First-principles data

Formula; Symmetry; Functional; Result
AlB4N4P; R3m; HSE06; formation energy from the elements -0.69 eV atom⁻¹
Rh3Ga; P63/mmc; r²SCAN; V/N 13.8 Å³/atom